PET-OMat-S (machine-learned potential) predicts that ordered GeS0.5Se1.5 (C2) has an enthalpy of formation of -0.27 eV per atom. PET-OMat-S+D3(BJ) (machine-learned potential) gives SrSnN2 (I-42d) an enthalpy of formation of -0.53 eV per atom. MACE-MPA-0 (machine-learned potential) predicts that BaSr4N2Te2 (C2/m) has an enthalpy of formation of -1.01 eV per atom. HSE06 gives CaMgTl2 (Fm-3m) (remark: doubtful: it includes the strain energy of another functional's geometry) an enthalpy of formation of -0.30 eV per atom. r2SCAN+rVV10 predicts that Ag2HgSiSe3Te (Cm) (remark: doubtful: it includes the strain energy of another functional's geometry) has an enthalpy of formation of -0.23 eV per atom. HSE06 predicts that Sc2CrN3 (C2/m) (remark: doubtful: the cell isn't fully relaxed) has an enthalpy of formation of -1.63 eV per atom. GGA-PBEsol predicts that La6Cu3Ni (Amm2) has an enthalpy of formation of -0.08 eV per atom. GGA-PBEsol gives BeCd3Se2Te2 (Fmm2) an enthalpy of formation of -0.47 eV per atom. optB88-vdW gives Li3MgLa2Pd4 (C222) an enthalpy of formation of -0.65 eV per atom. HSE06 gives ZnInGaSe4 (I-4) an enthalpy of formation of -0.75 eV per atom. GGA-PBEsol gives Ni6In2C (Fm-3m) an enthalpy of formation of -0.16 eV per atom. PET-OMat-S (machine-learned potential) gives C40 CrSi2 an enthalpy of formation of -0.34 eV per atom. Experimentally, it has a formation enthalpy of -80 kJ/mol (298 K). r2SCAN+SOC predicts that ordered TaAs0.4P0.6 (P-6m2) has an enthalpy of formation of -0.87 eV per atom. HSE06 gives Sn4AsSbBr2 (P2/m) an enthalpy of formation of -0.24 eV per atom. r2SCAN+rVV10 gives Zn3Al2O6 (R3m) an enthalpy of formation of -2.36 eV per atom. PET-OMat-S (machine-learned potential) predicts that TiV2Ir (P42/mmc) has an enthalpy of formation of -0.52 eV per atom. HSE06 gives TaAu (P4/mmm) (remark: doubtful: it includes the strain energy of another functional's geometry) an enthalpy of formation of -0.02 eV per atom. r²SCAN gives InSn (Pm-3m) an enthalpy of formation of 0.14 eV per atom. PET-OMAD-S (machine-learned potential) predicts that CuInGeTe3Se (P1) has an enthalpy of formation of -0.17 eV per atom. PET-OMAD-S+D3(BJ) (machine-learned potential) predicts that Li2ZnBrCl3 (Cm) has an enthalpy of formation of -1.57 eV per atom. PET-OMat-S (machine-learned potential) predicts that LaCo2SiGe (I4mm) has an enthalpy of formation of -0.66 eV per atom. HSE06 gives ordered Ti2CoAl2.5Ga0.5 (I4/mmm) an enthalpy of formation of -0.48 eV per atom. HSE06 predicts that Zr3Si (Pm-3n) has an enthalpy of formation of -0.34 eV per atom. Experimentally, Zr3Si (P42/n) has a formation enthalpy of -52 kcal/mol (single crystal, 298.15 K). LDA gives Sb4Te4SeS (P2/m) an enthalpy of formation of -0.20 eV per atom. BEEF-vdW predicts that CdSn2Se2Te (P3m1) has an enthalpy of formation of -0.40 eV per atom. vdW-DF3-opt1 gives TiAuIn2 (P4/mmm) an enthalpy of formation of -0.25 eV per atom. PET-MAD-S 1.6 (machine-learned potential) predicts that LiK2BiF6 (R-3) has an enthalpy of formation of -2.88 eV per atom. PET-MAD-S 1.6 (machine-learned potential) predicts that Ac2YTl3Te6 (C2/m) has an enthalpy of formation of -1.27 eV per atom. PET-MAD-S 1.6 (machine-learned potential) predicts that VWN (Imma) has an enthalpy of formation of -0.59 eV per atom. LDA gives Ga2B4As3Sb3 (P3m1) (remark: doubtful: it includes the strain energy of another functional's geometry) an enthalpy of formation of 0.17 eV per atom. r²SCAN predicts that ordered LaZnGe0.5Sn0.5 (P-6m2) has an enthalpy of formation of -0.74 eV per atom. N12 gives Hf3Zn2CdGa6 (C2/m) an enthalpy of formation of -0.43 eV per atom.